Computed values

With PET-OMat-S (machine-learned potential), we obtain for Au1 Ce4 In2 Pt3 (Amm2) (remark: without LO-TO splitting) a maximum zone-center phonon frequency (no LO-TO splitting) of 153 cm-1.